With r2SCAN+rVV10, we obtain for triclinic Sc3Ta3O2Se10 (P-1) a computed electronic band gap of 0.61 eV.

Calculations on tetragonal SrCaI2F2 (P4mm) with HSE06 yield a computed electronic band gap of 5.19 eV.

Calculations on trigonal Cu2PtBr6 (P-31m) with HSE06 yield a computed electronic band gap of 0.73 eV.

Calculations on trigonal Zr3N2I4 (P3m1) with HSE06 yield a computed electronic band gap of 0.00 eV.

Calculations on Li9Cr2F15 (P-3) with r2SCAN+U yield a computed electronic band gap of 4.25 eV.

Calculations on tetragonal TiBr2F2 (I4/mmm) with HSE06 yield a computed electronic band gap of 1.80 eV.

With HSE06, we obtain for rhombohedral CaBi2TiO6 (R3) a computed electronic band gap of 4.20 eV.

Calculations on tetragonal MgNi2P2 (I4/mmm) with r²SCAN yield a computed electronic band gap of 0.00 eV.

With r2SCAN+rVV10, we obtain for NiAlSi2 (P3m1) a computed electronic band gap of 0.00 eV.

With r²SCAN, we obtain for tetragonal SrIn4 (I4/mmm) a computed electronic band gap of 0.00 eV.

With r²SCAN, we obtain for hexagonal La2Al (P63/mmc) a computed electronic band gap of 0.00 eV.

With HSE06, we obtain for monoclinic Rb2O2H(OH)·H2O (Pm) a computed electronic band gap of 4.80 eV.

Calculations on CsNaZnTe2 (C2/c) with HSE06 yield a computed electronic band gap of 2.74 eV.

With HSE06, we obtain for monoclinic Sn4Br7Cl (Pm) a computed electronic band gap of 3.40 eV.

With HSE06, we obtain for rocksalt caesium fluoride (Fm-3m) a computed electronic band gap of 7.26 eV. In experiments on it, the band gap is 9.8 eV (rock salt, mostly low-temperature values).

Calculations on monoclinic Sc2SeS2 (C2/m) with HSE06 yield a computed electronic band gap of 1.49 eV.

With HSE06 with spin-orbit coupling, we obtain for Ag2GaBSe4 (I-4) a computed electronic band gap of 1.93 eV.

With an optimally tuned hybrid with spin-orbit coupling, we obtain for monoclinic Li2LaO2(OH) (P21/m) a computed electronic band gap of 6.05 eV.

Calculations on tetragonal CsCuF4 (I4/mcm) with HSE06 yield a computed electronic band gap of 3.22 eV.

With r2SCAN+rVV10, we obtain for rhombohedral Li4CdSb2 (R3m) a computed electronic band gap of 0.86 eV.

Calculations on monoclinic Rb2SnO2 (P21/m) with r²SCAN yield a computed electronic band gap of 1.74 eV.

With HSE06, we obtain for monoclinic TaNbCl8 (C2) a computed electronic band gap of 2.08 eV.

With HSE06, we obtain for AgSbBr4 (P2/c) a computed electronic band gap of 2.64 eV.

Calculations on AcB3S6 (R3) with r²SCAN yield a computed electronic band gap of 2.88 eV.

With r²SCAN, we obtain for CuAuS (Cmme) a computed electronic band gap of 0.00 eV.

Calculations on Li2PrIBr2 (R3m) with r2SCAN+rVV10 (remark: 4f levels left out) yield a computed electronic band gap of 0.07 eV.

Calculations on orthorhombic BaAuPb3 (Cmmm) with r²SCAN yield a computed electronic band gap of 0.00 eV.

With HSE06, we obtain for orthorhombic Na2Ca3AgSb3 (Amm2) a computed electronic band gap of 1.30 eV.

With HSE06, we obtain for rhombohedral caesium hexafluorobismuthate (CsBiF6) (R-3) a computed electronic band gap of 5.31 eV.

With HSE06, we obtain for orthorhombic CaPb2O3 (Immm) a computed electronic band gap of 1.23 eV.

With HSE06, we obtain for KNaSn2I6 (R3) a computed electronic band gap of 1.87 eV.

Calculations on monoclinic NbSe2Br2 (C2/m) with HSE06 yield a computed electronic band gap of 1.49 eV.